Formula & Space group & Functional & Cell volume per atom [Å^3/atom] \\
\hline
MgPtCuIn & F$\bar{4}$3m & SG4 & 16 \\